Computed values

| compound | system | theory | remark | (-1/-2) charge transition level above the VBM of amorphous HfO$_2$ [eV] |
|---|---|---|---|---|
| an O vacancy with Mg in place of Hf beside it near the interface of amorphous HfO2 on amorphous SiO2 | 1.2 Å into the amorphous HfO2 from interface 1 | HISS | one site in one model; a metastable level in HSE06; a nearby site is lower; a lower state of another sort isn't counted; the same calculation in HSE06 missed its lab check | 5.20 |